{"formula": "cubic lanthanum dihydride", "case": "uniaxial strain ε = +1.5% along [001]", "xc": "DFT (PBEsol)", "near-Fermi-level density of states (DOS, window half-width ≈ 0.2 eV) [states/eV per atom]": 0.320, "mean Fermi velocity ⟨v_F⟩ [10⁵ m/s]": 5.051, "strain energy per atom [meV/atom]": 0.558, "σ (uniaxial, tension positive) [GPa]": 0.815}
{"formula": "cubic platinum dioxide (PtO2)", "sg": "Fm-3m", "xc": "DFT (LDA)", "near-Fermi-level density of states (DOS, window half-width ≈ 0.2 eV) [states/eV per atom]": 0.539, "mean Fermi velocity ⟨v_F⟩ [10⁵ m/s]": 4.875}